Computed values

According to HSE06 on r2SCAN geometries, a Zn atom (bonded to 4 O; to 5 O without the defect; 3.46 Å from the defect) at interstitial H (charge -1; as H on metal; nearest metals In at 1.8 Å, In at 2.3 Å, Ga at 3.2 Å, Zn at 3.5 Å and Ga at 3.5 Å) in low-density a-InGaZnO4 model with ρ = 5.53 g·cm⁻³ (remark: such values missed their lab check; a learned potential made the glass; usually not the lowest form at this charge) has a zinc-67 quadrupolar coupling C_Q of -15.8 MHz.